Computed values

2H-Se2W, arsenic at an interstitial site by HSE06 (remark: a lower state may be missing; may be too deep; this method missed its lab check) -> transition level above valence band (0/-1) 0.50 eV, transition level below conduction band (0/-1) 1.02 eV